Within DFT-PBE, ordered AlP0.8As0.2 (11-20) [R3m, no. 160] (3.9 Å film) is found to have a mean nearest-neighbour (NN) spacing of 2.317 Å, an extent of the slab's atomic coordinates along the surface normal of 2.642 Å and a shortest interatomic distance d_min of 2.301 Å. Within DFT-PBE, ordered SnSi1.5Ge1.5C (010) [Cm, no. 8] (7.5 Å film) is found to have a mean nearest-neighbour (NN) spacing of 2.093 Å, an extent of the slab's atomic coordinates along the surface normal of 7.149 Å and a shortest interatomic distance d_min of 1.779 Å.